Computed values

[r2SCAN+rVV10] hexagonal Sc5Te3 [P63/mcm, #193]: net magnetization = 0.0 μB per atom
[r2SCAN+rVV10] LaPdIn5 [P4/mmm]: net magnetization = 0.0 μB per atom
[HSE06] Cd2Ta2O7 [Fd-3m]: net magnetization = 0.0 μB per atom
[LDA] Y2CuSi [Amm2]: net magnetization = 0.0 μB per atom